First-principles data

At the r2SCAN+rVV10 level, CuHg2GaSe4 (I-42m) shows a ΔEf of -0.38 eV per atom.